Simulation summary

We ran r2SCAN+U on Sr₃Ca₃Mn₅TiO₁₈ (space group I-4, tetragonal) and found that its average volume per atom is 10.8 Å³ per atom.